Within DD-PBE0 on HSE06 geometries, rhodium replacing silicon in β-trisilicon tetranitride (P6_3/m, hexagonal) (charge -2, spin 3/2, about Cs symmetry, nucleus: N with 3 Si at 1.70 to 1.75 Å, 4.53 Å from the atom with the most spin, mean of 2 alike) is found to have an a_iso(¹⁴N) of 1.32 MHz, an axial part b of the ¹⁴N hyperfine interaction (A∥ = a_iso + 2b) of 0.14 MHz, a ¹⁴N quadrupole coupling constant e²qQ/h of -2.05 MHz and a local spin population from Voronoi analysis of 0.006 electrons.